DFT results

crystal & space group & theory & dominant hopping parameter t for the frontier d bands [eV] & on-site energy spread within the frontier d manifold [eV] & W (frontier d-orbital bandwidth) [eV] & electronic dimensionality from the connectivity of the dominant hopping integrals \\
\hline
VO2 & Pbcn & DFT (r2SCAN) & 0.333 & 0.45 & 2.24 & 3 \\